Relaxed structures from a DFT study of Pd on B's site in Al7BN8 (Cm)

They can include metastable forms and reference structures, such as a clean host or a free molecule. Learned potentials proposed many of the starting structures, and made any amorphous part.

A periodic cell (Al105B14N120Pd, charge +2, atomic moments summing to 0.8 μB), relaxed in r2SCAN with forces of up to 0.13 eV/Å left:
240
Lattice="9.7746 -9.1373 5.2844 -9.7746 -9.1373 -5.2844 4.8652 -9.1373 -10.5552" pbc="T T T"
N -1.736 -20.055 -13.255
Al -4.871 -16.679 -13.166
N -1.738 -16.504 -13.244
Al 0.057 -22.891 -13.135
Al 0.057 -13.659 -13.134
Pd -2.183 -18.279 -12.354
N 0.828 -21.368 -12.27
N 0.485 -18.277 -12.284
N -4.246 -15.21 -12.269
N 0.828 -15.183 -12.27
Al -2.422 -15.069 -12.238
N 2.969 -21.333 -10.67
N 2.969 -15.217 -10.67
N -1.922 -12.17 -10.679
Al -4.92 -15.22 -10.553
Al 4.865 -15.227 -10.55
Al -0.022 -12.17 -10.552
Al 4.857 -9.138 -10.554
N 3.118 -24.37 -10.528
Al 0.119 -21.34 -10.521
Al 4.865 -21.323 -10.55
Al 0.072 -18.274 -10.46
N 3.075 -18.275 -10.537
N -1.765 -15.216 -10.528
Al 0.119 -15.209 -10.521
N 3.117 -12.179 -10.528
N -1.83 -18.27 -10.357
Al 2.466 -10.689 -9.651
N 5.488 -25.906 -9.636
Al 2.475 -22.885 -9.636
N 5.485 -22.819 -9.629
N 0.623 -19.802 -9.616
Al 2.504 -19.786 -9.626
N 5.464 -19.818 -9.632
Al 2.504 -16.764 -9.626
N -4.293 -16.718 -9.627
N 0.624 -16.747 -9.616
N 5.464 -16.731 -9.632
Al -2.429 -16.637 -9.554
N -4.28 -13.732 -9.641
Al -2.401 -13.708 -9.63
N 0.594 -13.667 -9.626
Al 2.475 -13.664 -9.636
N 5.485 -13.731 -9.63
N 0.595 -10.68 -9.63
N 5.488 -10.644 -9.637
Al 4.932 -22.832 -7.855
Al -4.824 -13.697 -7.864
Al 4.932 -13.719 -7.856
Al -4.818 -10.674 -7.866
Al 4.903 -10.735 -7.882
Al 0.058 -10.646 -7.855
N 3.022 -22.969 -7.794
N 7.916 -22.639 -7.8
N 7.904 -19.908 -7.797
Al 0.075 -19.817 -7.834
Al 4.941 -19.78 -7.848
Al 9.825 -19.798 -7.85
N 3.027 -19.673 -7.788
N 3.027 -16.877 -7.788
Al 4.941 -16.77 -7.848
Al 9.825 -16.753 -7.85
Al 0.075 -16.732 -7.834
N -1.846 -16.612 -7.758
N 7.905 -16.644 -7.798
N 7.916 -13.914 -7.801
N -1.855 -13.831 -7.792
Al 0.063 -13.713 -7.847
N 3.022 -13.581 -7.794
N -6.737 -10.79 -7.803
N 3.014 -10.79 -7.799
N -1.857 -10.532 -7.799
N 3.014 -7.485 -7.799
N 0.651 -21.329 -6.981
Al 2.49 -21.322 -6.971
N 5.694 -21.309 -7.009
B 7.324 -21.277 -6.994
N 10.419 -21.302 -6.98
N 0.811 -18.275 -7.01
B 2.444 -18.275 -6.987
N 5.529 -18.275 -6.985
Al 7.366 -18.275 -6.972
N 10.581 -18.275 -7.003
B 7.325 -15.272 -6.996
N -4.072 -15.226 -7.011
B -2.443 -15.212 -6.972
N 0.652 -15.22 -6.981
Al 2.49 -15.228 -6.97
N 5.694 -15.241 -7.009
N 10.419 -15.248 -6.98
Al 7.353 -12.346 -6.957
B -7.322 -12.202 -7.027
N -4.229 -12.188 -7.008
Al -2.391 -12.18 -6.985
N 0.811 -12.179 -7.009
B 2.432 -12.189 -6.99
N 5.529 -12.203 -6.986
N -4.071 -9.137 -7.025
B -2.439 -9.137 -7.009
N 0.65 -9.137 -6.99
Al 2.484 -9.138 -6.981
N 5.546 -9.139 -7.011
N 2.968 -18.274 -5.395
N 12.739 -18.274 -5.385
N -1.915 -15.227 -5.39
N 7.853 -15.242 -5.395
N -6.782 -12.224 -5.447
N 2.962 -12.178 -5.396
N -1.906 -9.137 -5.409
N 2.962 -6.096 -5.397
Al 5.004 -21.315 -5.251
Al 4.868 -18.274 -5.272
N 8.009 -18.274 -5.25
Al -0.013 -15.228 -5.267
Al 5.004 -15.234 -5.251
Al 9.752 -15.242 -5.268
Al -4.882 -12.2 -5.298
N -1.752 -12.195 -5.26
Al 0.121 -12.188 -5.255
Al 4.855 -12.192 -5.269
Al -4.744 -9.138 -5.272
Al -0.01 -9.137 -5.279
Al 0.121 -6.086 -5.255
N 3.13 -21.323 -5.249
Al 0.122 -18.275 -5.247
Al 9.882 -18.274 -5.249
N 3.13 -15.226 -5.249
N 8.009 -12.194 -5.247
N -6.635 -9.138 -5.243
N 3.105 -9.137 -5.245
Al 4.962 -9.137 -5.19
Al -7.292 -10.694 -4.481
Al -7.291 -7.585 -4.478
N 0.608 -19.824 -4.353
Al 2.488 -19.83 -4.365
N 5.49 -19.77 -4.355
Al 7.368 -19.757 -4.358
Al -2.397 -16.786 -4.357
N 5.489 -16.779 -4.355
Al 7.368 -16.791 -4.357
N 0.608 -16.726 -4.353
Al 2.488 -16.718 -4.365
Al 12.24 -16.723 -4.366
N -4.28 -13.683 -4.355
Al -2.395 -13.675 -4.36
N 0.606 -13.731 -4.353
Al 2.483 -13.738 -4.368
N 5.494 -13.68 -4.356
N -4.243 -10.692 -4.397
Al -2.365 -10.694 -4.394
Al 2.466 -10.633 -4.356
N -4.245 -7.583 -4.396
Al -2.367 -7.581 -4.394
Al 2.465 -7.641 -4.356
N 0.605 -4.544 -4.354
Al 2.482 -4.537 -4.368
N 10.369 -16.731 -4.346
Al 7.373 -13.703 -4.346
N 10.368 -13.745 -4.342
Al 7.346 -10.773 -4.272
N 5.483 -10.693 -4.343
N 0.586 -10.636 -4.349
N 0.585 -7.639 -4.349
Al 0.073 -16.765 -2.576
Al 9.833 -16.766 -2.57
Al 4.956 -16.737 -2.581
Al 0.071 -13.694 -2.579
Al 4.95 -13.714 -2.58
Al 9.837 -13.699 -2.563
Al -4.697 -10.756 -2.626
Al 0.051 -10.668 -2.571
Al 4.935 -10.652 -2.556
Al 0.051 -7.608 -2.571
Al 4.934 -7.622 -2.555
Al -4.696 -7.522 -2.623
Al 0.07 -4.581 -2.579
N -1.843 -16.881 -2.516
N 7.918 -16.879 -2.515
N 3.038 -16.621 -2.518
N 3.032 -13.822 -2.528
N -1.843 -13.585 -2.515
N 7.919 -13.58 -2.508
N -1.892 -10.781 -2.518
N 7.929 -10.799 -2.475
N 3.024 -10.531 -2.52
N 3.024 -7.744 -2.52
N -1.894 -7.495 -2.518
N -1.844 -4.69 -2.515
N 3.032 -4.454 -2.529
N 0.666 -18.275 -1.706
Al 2.506 -18.275 -1.715
Al -2.382 -15.239 -1.7
N 0.824 -15.225 -1.738
B 2.452 -15.211 -1.743
N 5.545 -15.224 -1.723
Al 7.383 -15.231 -1.7
N 10.585 -15.233 -1.725
B 12.206 -15.223 -1.705
B -2.421 -12.221 -1.701
N 0.645 -12.178 -1.715
Al 2.488 -12.177 -1.704
N 5.702 -12.185 -1.727
B 7.33 -12.2 -1.688
Al -2.414 -9.138 -1.705
N 0.801 -9.138 -1.733
B 2.438 -9.138 -1.714
N 5.539 -9.137 -1.712
Al 7.38 -9.137 -1.678
B -2.421 -6.054 -1.701
N 0.645 -6.097 -1.715
Al 2.487 -6.098 -1.705
N 0.823 -3.05 -1.739
Al -2.382 -3.036 -1.7
N 2.993 -15.19 -0.158
N 7.859 -12.184 -0.106
N 2.972 -9.138 -0.125
Al 0.121 -15.216 0.013
Al 4.893 -15.212 -0.013
N 8.022 -15.217 0.025
N 3.131 -12.168 0.018
Al 5.008 -12.177 0.03
Al 9.761 -12.184 0.017
Al 0.112 -9.138 0.021
Al 4.875 -9.137 0.009
N 8.02 -9.137 0.039
N 3.131 -6.108 0.017
Al 5.008 -6.098 0.029
Al 0.121 -3.059 0.012
Al 2.499 -13.651 0.908
N 5.495 -13.729 0.93
Al 7.38 -13.736 0.925
Al 2.486 -10.682 0.913
N 5.496 -10.632 0.927
Al 7.377 -10.626 0.928
Al 2.486 -7.593 0.913
N 5.496 -7.643 0.927
Al 2.499 -4.624 0.907
Al 9.847 -10.647 2.708
N 7.932 -10.531 2.768
B 7.344 -9.137 3.566

A periodic cell (Al42B5N48Pd, charge +3), relaxed in HSE06:
96
Lattice="9.7657 0 0.0055 4.8829 -9.1373 0.0027 -0.0177 0 -10.5579" pbc="T T T"
N 12.893 -6.093 -10.546
N 8.01 -3.045 -10.548
N 3.119 0 -10.538
Al 7.325 -7.6 -9.793
Al 2.443 -1.538 -9.794
N 10.381 -7.583 -9.677
Al 12.257 -7.59 -9.697
Al 2.474 -4.625 -9.659
Al 7.358 -4.516 -9.658
N 5.496 -1.553 -9.678
Al 7.372 -1.55 -9.699
N 5.472 -7.635 -9.646
N 10.363 -4.595 -9.631
N 5.481 -4.541 -9.635
N 10.355 -1.502 -9.642
N 8.025 -7.492 -7.952
Al 4.874 -7.538 -7.905
Al 9.983 -7.546 -7.902
Al 4.942 -4.586 -7.871
Al 9.825 -4.551 -7.866
N 3.14 -1.64 -7.948
Al 5.099 -1.587 -7.903
Al 9.757 -1.596 -7.9
N 12.741 -7.497 -7.808
N 3.034 -4.746 -7.807
N 7.915 -4.393 -7.804
N 7.85 -1.642 -7.809
Pd 7.556 -9.132 -7.034
N 10.293 -9.135 -6.995
Al 12.233 -9.136 -6.982
N 5.526 -6.099 -6.999
N 10.602 -6.057 -6.995
B 12.21 -6.077 -6.978
Al 7.341 -5.952 -6.952
Al 2.458 -3.184 -6.954
N 5.716 -3.079 -7
B 7.329 -3.056 -6.983
N 10.409 -3.037 -6.995
N 0.685 0.001 -7.01
N 12.737 -6.091 -5.414
N 7.852 -3.046 -5.418
Al 4.861 -6.088 -5.277
N 8.005 -6.093 -5.259
N 3.122 -3.047 -5.26
Al 9.742 -3.049 -5.274
N 7.966 0 -5.259
Al 9.891 -6.079 -5.246
Al 5.007 -3.059 -5.25
Al 0.062 0 -5.178
Al 4.99 -0.001 -5.191
N 3.05 -0.004 -5.142
Al 2.489 -4.556 -4.358
N 5.492 -4.603 -4.364
Al 7.371 -4.583 -4.355
N 10.374 -4.533 -4.361
N 5.476 -7.585 -4.349
N 10.391 -7.612 -4.345
Al 12.267 -7.625 -4.346
Al 7.331 -7.48 -4.26
Al 2.446 -1.66 -4.262
N 10.358 -1.552 -4.345
N 5.51 -1.525 -4.348
Al 7.385 -1.512 -4.348
Al 4.942 -7.621 -2.556
Al 9.854 -7.594 -2.564
Al 4.955 -4.557 -2.586
Al 9.836 -4.578 -2.583
Al 4.97 -1.543 -2.567
Al 9.825 -1.516 -2.552
N 12.801 -7.748 -2.516
N 7.933 -7.472 -2.486
N 7.917 -4.701 -2.525
N 3.034 -4.436 -2.526
N 3.048 -1.666 -2.49
N 7.919 -1.39 -2.517
N 5.712 0.001 -1.751
N 5.717 -6.085 -1.744
B 7.332 -6.052 -1.728
N 10.432 -6.08 -1.721
Al 12.266 -6.091 -1.709
B 2.448 -3.092 -1.729
N 5.55 -3.056 -1.723
N 10.6 -3.051 -1.739
Al 7.383 -3.048 -1.712
N 0.67 0.001 -1.72
Al 2.505 -0.001 -1.723
B 7.338 -0.002 -1.738
N 7.867 -6.053 -0.154
N 2.983 -3.088 -0.156
N 7.864 -0.002 -0.147
Al 5.01 -6.073 0.001
Al 9.769 -6.075 -0.019
Al 4.886 -3.062 -0.022
Al 9.892 -3.064 0.005
Al 5.024 0 -0.002
Al 9.753 -0.001 -0.014

A periodic cell (Al42B5N48Pd, charge +2, net moment 1 μB), relaxed in HSE06:
96
Lattice="9.7657 0 0.0055 4.8829 -9.1373 0.0027 -0.0177 0 -10.5579" pbc="T T T"
Al 4.997 -6.077 -10.544
N 12.896 -6.095 -10.535
Al 9.879 -3.063 -10.543
N 8.013 -3.045 -10.538
N 3.116 -0.002 -10.508
Al 5.007 -0.001 -10.544
Al 2.454 -1.558 -9.76
Al 7.338 -7.589 -9.748
N 10.385 -7.583 -9.665
Al 12.259 -7.591 -9.68
N 5.507 -1.555 -9.674
Al 7.378 -1.549 -9.684
N 5.476 -7.633 -9.632
Al 2.479 -4.624 -9.648
N 10.364 -4.598 -9.622
N 5.48 -4.539 -9.625
Al 7.36 -4.515 -9.644
N 10.357 -1.507 -9.632
N 3.144 -1.758 -7.969
Al 4.886 -7.554 -7.88
Al 9.945 -7.533 -7.893
N 8.022 -7.408 -7.932
Al 4.937 -4.589 -7.857
Al 9.82 -4.552 -7.854
Al 5.058 -1.613 -7.905
Al 9.771 -1.587 -7.88
N 12.742 -7.507 -7.798
N 3.028 -4.774 -7.794
N 7.911 -4.375 -7.79
N 7.857 -1.639 -7.8
Pd 2.7 -0.009 -7.068
N 5.526 -6.094 -6.987
N 10.607 -6.06 -6.987
B 12.217 -6.083 -6.978
Al 2.465 -3.197 -6.956
N 5.725 -3.08 -6.993
B 7.334 -3.053 -6.982
N 10.41 -3.045 -6.985
N 0.688 -0.003 -7.014
N 5.374 -0.006 -7.006
Al 7.336 -0.004 -6.982
Al 7.346 -5.945 -6.943
N 12.742 -6.094 -5.399
N 7.86 -3.04 -5.402
N 12.848 -9.136 -5.254
Al 4.866 -6.086 -5.267
N 3.125 -3.05 -5.254
Al 9.751 -3.047 -5.265
Al 4.956 -9.134 -5.194
Al 9.849 -9.133 -5.186
N 8.008 -6.078 -5.243
Al 9.892 -6.08 -5.241
Al 5.01 -3.054 -5.246
N 7.931 -9.122 -5.124
Al 2.492 -4.552 -4.354
N 5.494 -4.598 -4.354
N 10.378 -4.536 -4.351
N 5.475 -7.586 -4.341
N 10.395 -7.614 -4.335
Al 12.269 -7.628 -4.341
Al 7.339 -7.492 -4.271
Al 7.374 -4.577 -4.346
Al 2.458 -1.635 -4.281
N 5.51 -1.518 -4.341
Al 7.386 -1.506 -4.343
N 10.36 -1.546 -4.341
Al 4.946 -7.622 -2.551
Al 9.85 -7.592 -2.556
Al 4.957 -4.559 -2.577
Al 9.839 -4.576 -2.575
Al 4.967 -1.541 -2.561
Al 9.832 -1.514 -2.55
N 12.802 -7.749 -2.507
N 7.928 -7.466 -2.477
N 7.921 -4.694 -2.516
N 3.037 -4.442 -2.524
N 3.046 -1.662 -2.487
N 7.921 -1.386 -2.509
N 5.556 -9.136 -1.707
Al 7.392 -9.135 -1.697
N 10.593 -9.135 -1.737
N 5.717 -6.086 -1.734
B 7.342 -6.063 -1.714
N 10.437 -6.079 -1.713
Al 12.272 -6.091 -1.698
B 2.458 -3.084 -1.719
N 5.554 -3.054 -1.719
N 10.6 -3.05 -1.733
Al 7.39 -3.045 -1.701
B 7.343 0 -1.724
N 2.984 -3.091 -0.164
N 7.868 -6.052 -0.147
N 7.873 0 -0.137
Al 9.77 -6.078 -0.01
Al 4.887 -3.06 -0.016
Al 9.764 -0.001 0.002

A periodic cell (Al42B5N48Pd, charge +1, net moment 2 μB), relaxed in HSE06 with forces of up to 0.12 eV/Å left:
96
Lattice="9.7657 0 0.0055 4.8829 -9.1373 0.0027 -0.0177 0 -10.5579" pbc="T T T"
Al 4.998 -6.079 -10.543
N 12.896 -6.092 -10.537
Al 9.88 -3.061 -10.539
N 8.013 -3.046 -10.54
N 3.119 0 -10.526
Al 5.005 0 -10.547
Al 2.465 -1.55 -9.75
Al 7.349 -7.587 -9.749
N 10.401 -7.587 -9.676
Al 12.266 -7.59 -9.676
N 5.516 -1.551 -9.68
Al 7.38 -1.55 -9.678
N 5.477 -7.634 -9.637
Al 2.478 -4.623 -9.642
N 10.362 -4.599 -9.622
N 5.479 -4.54 -9.625
Al 7.362 -4.516 -9.639
N 10.359 -1.505 -9.634
N 8.027 -7.368 -8.008
N 3.144 -1.77 -8.01
Al 4.893 -7.57 -7.879
Al 9.913 -7.535 -7.91
Al 4.939 -4.59 -7.854
Al 9.821 -4.548 -7.851
Al 5.031 -1.603 -7.913
Al 9.777 -1.569 -7.876
N 12.745 -7.509 -7.797
N 3.028 -4.776 -7.788
N 7.91 -4.365 -7.785
N 7.859 -1.629 -7.798
N 5.526 -6.1 -6.99
N 10.598 -6.066 -6.991
B 12.209 -6.085 -6.987
Al 7.355 -5.968 -6.969
Al 2.474 -3.17 -6.971
N 5.718 -3.073 -6.996
B 7.329 -3.046 -6.993
N 10.411 -3.038 -6.987
N 0.669 0 -7.005
Pd 2.684 -0.001 -7.029
N 5.345 -0.001 -6.992
Al 7.314 0.001 -6.975
N 12.744 -6.095 -5.402
N 7.861 -3.041 -5.405
Al 4.871 -6.089 -5.27
N 8.004 -6.093 -5.253
N 3.122 -3.045 -5.255
Al 9.753 -3.049 -5.269
N 7.961 0 -5.253
Al 9.889 -6.087 -5.243
Al 5.006 -3.05 -5.248
Al 0.074 -0.002 -5.203
Al 4.926 0 -5.163
N 3.049 -0.001 -4.994
Al 2.495 -4.551 -4.359
N 5.497 -4.596 -4.36
Al 7.377 -4.586 -4.359
N 10.38 -4.539 -4.357
N 5.472 -7.586 -4.343
N 10.399 -7.611 -4.333
Al 12.267 -7.63 -4.342
Al 7.347 -7.512 -4.259
Al 2.466 -1.625 -4.259
N 10.357 -1.553 -4.34
N 5.519 -1.526 -4.337
Al 7.386 -1.507 -4.343
Al 4.954 -7.622 -2.556
Al 9.85 -7.589 -2.557
Al 4.963 -4.56 -2.582
Al 9.845 -4.579 -2.579
Al 4.967 -1.548 -2.562
Al 9.838 -1.518 -2.552
N 12.81 -7.75 -2.505
N 7.929 -7.446 -2.463
N 7.927 -4.687 -2.527
N 3.044 -4.448 -2.527
N 3.049 -1.688 -2.464
N 7.928 -1.386 -2.507
N 5.714 -6.084 -1.733
B 7.35 -6.063 -1.714
N 10.439 -6.079 -1.709
Al 12.273 -6.091 -1.702
B 2.467 -3.079 -1.71
N 5.556 -3.058 -1.714
N 10.597 -3.055 -1.729
Al 7.391 -3.046 -1.705
N 0.676 -0.001 -1.715
Al 2.514 0.001 -1.71
N 5.711 0 -1.742
B 7.346 0.001 -1.724
N 7.864 -6.043 -0.16
N 2.982 -3.096 -0.162
N 7.88 -0.002 -0.138
Al 9.766 -6.082 -0.006
Al 4.885 -3.057 -0.011
Al 0.006 -0.001 -0.006

A periodic cell (Al42B5N48Pd, net moment 3 μB), relaxed in HSE06 with forces of up to 0.13 eV/Å left:
96
Lattice="9.7657 0 0.0055 4.8829 -9.1373 0.0027 -0.0177 0 -10.5579" pbc="T T T"
Al -0.003 0 -10.553
Al 5.002 -6.08 -10.539
N 12.898 -6.087 -10.541
N 8.016 -3.051 -10.543
Al 9.885 -3.058 -10.537
N 3.119 0 -10.525
Al 5.004 -0.001 -10.544
Al 7.363 -7.588 -9.719
N 10.404 -7.589 -9.68
Al 12.262 -7.583 -9.672
Al 7.379 -1.556 -9.675
Al 2.48 -1.55 -9.721
N 5.52 -1.549 -9.683
N 5.482 -7.629 -9.635
Al 2.483 -4.618 -9.64
N 10.365 -4.601 -9.624
N 5.483 -4.537 -9.626
Al 7.367 -4.52 -9.636
N 10.366 -1.509 -9.633
N 8.065 -7.376 -8.003
N 3.183 -1.763 -8.006
Al 4.863 -7.568 -7.876
Al 9.927 -7.564 -7.894
Al 4.937 -4.588 -7.852
Al 5.045 -1.574 -7.897
Al 9.748 -1.57 -7.875
N 12.729 -7.478 -7.805
N 3.024 -4.766 -7.787
Al 9.82 -4.551 -7.849
N 7.907 -4.373 -7.782
N 7.847 -1.657 -7.808
N 5.532 -6.099 -6.995
N 10.599 -6.061 -6.992
B 12.206 -6.087 -7.003
Al 7.368 -5.995 -6.981
Al 2.486 -3.142 -6.984
N 5.719 -3.078 -6.996
B 7.325 -3.047 -7.007
N 10.415 -3.038 -6.993
N 0.447 -0.001 -7.013
Pd 2.552 0 -7.037
N 5.469 0 -6.991
Al 7.368 0.001 -6.967
N 12.75 -6.095 -5.399
N 7.867 -3.043 -5.402
Al 4.878 -6.095 -5.275
N 8.005 -6.095 -5.253
Al 5.006 -3.052 -5.253
N 3.122 -3.044 -5.255
Al 9.761 -3.043 -5.273
Al 9.889 -6.086 -5.248
Al 0.042 -0.001 -5.211
Al 4.941 -0.001 -5.2
N 7.94 -0.001 -5.214
N 3.087 -0.001 -5.002
N 5.501 -4.599 -4.361
Al 7.382 -4.59 -4.364
Al 2.499 -4.549 -4.366
N 10.384 -4.538 -4.357
N 5.477 -7.591 -4.343
N 10.395 -7.605 -4.329
Al 12.256 -7.625 -4.339
Al 7.36 -7.538 -4.274
Al 2.478 -1.601 -4.276
N 5.513 -1.534 -4.333
Al 7.374 -1.513 -4.34
N 10.36 -1.548 -4.34
Al 4.958 -7.625 -2.559
Al 9.845 -7.591 -2.56
Al 4.964 -4.562 -2.585
Al 9.847 -4.577 -2.582
Al 4.963 -1.547 -2.565
Al 9.841 -1.514 -2.556
N 12.81 -7.748 -2.5
N 7.925 -7.443 -2.463
N 7.93 -4.686 -2.529
N 3.048 -4.45 -2.53
N 3.043 -1.694 -2.465
N 7.928 -1.388 -2.502
N 5.712 -6.085 -1.732
B 7.353 -6.071 -1.709
N 10.437 -6.079 -1.709
Al 12.273 -6.089 -1.703
B 2.47 -3.066 -1.711
N 5.555 -3.059 -1.714
N 10.595 -3.053 -1.73
Al 7.391 -3.048 -1.705
N 0.677 0 -1.71
Al 2.515 0 -1.706
N 5.712 0 -1.742
B 7.351 0 -1.719
N 7.864 -6.047 -0.162
N 2.982 -3.091 -0.164
N 7.885 0 -0.131
Al 9.766 -6.087 -0.002
Al 4.885 -3.052 -0.006

A periodic cell (Al42B5N48Pd, charge -1, net moment 2 μB), relaxed in HSE06:
96
Lattice="9.7657 0 0.0055 4.8829 -9.1373 0.0027 -0.0177 0 -10.5579" pbc="T T T"
Al 4.888 -9.136 -10.547
Al 5.001 -6.078 -10.536
N 12.895 -6.085 -10.532
N 8.014 -3.051 -10.536
Al 9.884 -3.06 -10.537
N 3.117 -0.001 -10.516
Al 5.005 0.001 -10.539
Al 7.369 -7.577 -9.696
N 10.408 -7.59 -9.679
Al 12.264 -7.586 -9.663
Al 2.484 -1.572 -9.715
Al 7.385 -1.55 -9.669
N 5.532 -1.545 -9.688
N 5.482 -7.624 -9.633
Al 2.485 -4.607 -9.629
N 10.362 -4.6 -9.619
N 5.476 -4.534 -9.622
Al 7.363 -4.524 -9.625
N 10.363 -1.513 -9.636
N 3.203 -1.911 -8.071
N 8.072 -7.278 -8.022
Al 4.878 -7.578 -7.861
Al 9.894 -7.556 -7.893
Al 5.01 -1.595 -7.906
Al 9.762 -1.563 -7.863
N 12.731 -7.487 -7.803
N 3.016 -4.805 -7.777
Al 4.924 -4.575 -7.844
Al 9.81 -4.563 -7.841
N 7.901 -4.347 -7.775
N 7.85 -1.658 -7.808
Pd 2.606 -0.019 -7.085
N 5.527 -6.087 -6.992
N 10.606 -6.071 -6.987
B 12.211 -6.101 -7.005
Al 7.368 -5.983 -6.979
Al 2.487 -3.165 -6.993
N 5.728 -3.071 -6.99
N 10.412 -3.051 -6.99
B 7.329 -3.042 -7.009
N 0.451 -0.002 -7.022
N 5.456 -0.007 -7
Al 7.364 -0.005 -6.972
N 12.754 -6.102 -5.386
N 7.873 -3.034 -5.388
Al 4.879 -6.095 -5.274
N 3.123 -3.051 -5.256
Al 5.006 -3.046 -5.255
Al 9.764 -3.038 -5.272
Al 4.943 -9.134 -5.233
Al 9.799 -9.134 -5.201
N 8.006 -6.078 -5.244
Al 9.888 -6.088 -5.25
N 7.944 0.001 -5.218
N 7.969 -9.124 -4.971
Al 2.497 -4.551 -4.371
N 5.498 -4.594 -4.357
Al 7.379 -4.58 -4.363
N 10.382 -4.539 -4.355
N 5.477 -7.588 -4.339
N 10.401 -7.605 -4.329
Al 12.261 -7.629 -4.337
Al 7.365 -7.54 -4.287
Al 2.486 -1.584 -4.297
N 5.517 -1.528 -4.333
Al 7.378 -1.505 -4.339
N 10.363 -1.543 -4.34
Al 4.957 -7.621 -2.56
Al 9.839 -7.588 -2.564
Al 4.959 -4.56 -2.582
Al 9.841 -4.575 -2.581
Al 4.956 -1.546 -2.568
Al 9.842 -1.513 -2.56
N 12.808 -7.749 -2.493
N 7.919 -7.433 -2.459
N 7.926 -4.676 -2.529
N 3.044 -4.46 -2.539
N 3.037 -1.696 -2.47
N 7.928 -1.386 -2.496
N 5.561 -9.135 -1.71
Al 7.4 -9.135 -1.699
N 10.59 -9.135 -1.739
B 12.235 -9.135 -1.713
N 5.709 -6.081 -1.732
B 7.357 -6.073 -1.706
N 10.435 -6.077 -1.707
Al 12.273 -6.089 -1.695
B 2.474 -3.066 -1.718
N 5.552 -3.057 -1.711
N 10.591 -3.053 -1.734
Al 7.39 -3.045 -1.697
N 7.859 -6.043 -0.17
N 2.975 -3.098 -0.194
N 12.776 -9.135 -0.13
Al 9.761 -6.089 0.004
Al 4.875 -3.046 0.001

A periodic cell (Al42B5N48Pd, charge -2, net moment 1 μB), relaxed in HSE06 with forces of up to 0.10 eV/Å left:
96
Lattice="9.7657 0 0.0055 4.8829 -9.1373 0.0027 -0.0177 0 -10.5579" pbc="T T T"
Al 9.724 -6.101 -10.551
Al 5.005 0 -10.553
Al 4.997 -6.072 -10.542
N 12.89 -6.079 -10.54
N 8.007 -3.058 -10.542
Al 9.88 -3.065 -10.541
N 5.472 -7.622 -9.652
Al 7.366 -7.599 -9.696
N 10.422 -7.598 -9.696
Al 12.269 -7.584 -9.668
Al 7.388 -1.552 -9.671
Al 2.484 -1.539 -9.7
N 5.541 -1.539 -9.699
N 10.357 -1.516 -9.651
Al 2.479 -4.599 -9.629
N 10.354 -4.607 -9.626
N 5.472 -4.528 -9.63
Al 7.362 -4.537 -9.625
N 8.108 -7.182 -8.099
N 3.226 -1.958 -8.105
Al 4.884 -7.581 -7.873
Al 9.885 -7.557 -7.91
Al 4.918 -4.567 -7.851
Al 5.004 -1.583 -7.914
Al 9.77 -1.555 -7.871
N 12.731 -7.476 -7.809
N 3.013 -4.806 -7.778
Al 9.8 -4.571 -7.848
N 7.894 -4.33 -7.774
N 7.851 -1.658 -7.812
Pd 2.579 -0.005 -7.18
N 5.296 -9.136 -7.037
N 5.524 -6.082 -7.003
N 10.606 -6.074 -6.994
B 12.206 -6.104 -7.024
Al 7.367 -5.985 -6.993
Al 2.485 -3.153 -6.995
N 5.726 -3.064 -6.997
N 10.407 -3.055 -7.001
B 7.324 -3.03 -7.026
N 5.456 -0.001 -6.998
Al 7.367 0 -6.976
N 12.761 -6.106 -5.387
N 7.879 -3.03 -5.39
Al 4.883 -6.094 -5.282
N 8.007 -6.079 -5.255
Al 9.888 -6.095 -5.259
N 3.125 -3.06 -5.257
Al 5.006 -3.043 -5.263
Al 9.767 -3.043 -5.28
Al 0.076 0 -5.255
Al 4.884 -0.001 -5.2
N 7.949 0.001 -5.219
N 3.107 0.001 -4.845
N 5.473 -7.587 -4.35
Al 2.499 -4.559 -4.376
N 5.501 -4.591 -4.365
Al 7.382 -4.58 -4.374
N 10.384 -4.545 -4.362
N 10.409 -7.603 -4.337
Al 12.262 -7.632 -4.343
Al 7.367 -7.549 -4.293
Al 2.485 -1.589 -4.297
N 10.357 -1.55 -4.347
N 5.528 -1.536 -4.341
Al 7.381 -1.504 -4.346
Al 4.961 -7.621 -2.573
Al 9.826 -7.591 -2.581
Al 4.956 -4.557 -2.592
Al 9.839 -4.581 -2.589
Al 4.943 -1.546 -2.585
Al 9.844 -1.516 -2.569
N 12.811 -7.749 -2.495
N 7.91 -7.406 -2.46
N 7.925 -4.665 -2.541
N 3.043 -4.472 -2.543
N 3.027 -1.729 -2.464
N 7.929 -1.386 -2.498
N 5.708 0 -1.755
Al 7.406 -9.136 -1.736
B 12.236 -9.136 -1.723
N 5.694 -6.077 -1.74
B 7.35 -6.072 -1.712
N 10.424 -6.084 -1.709
Al 12.262 -6.092 -1.701
B 2.468 -3.064 -1.715
N 5.542 -3.053 -1.713
N 10.578 -3.06 -1.738
Al 7.381 -3.044 -1.703
N 0.681 0.001 -1.728
N 7.842 -6.043 -0.191
N 2.961 -3.094 -0.195
N 7.898 0.001 -0.14
Al 4.86 -3.035 0.003
Al 0.027 -0.001 -0.005
N 3.142 0.001 0
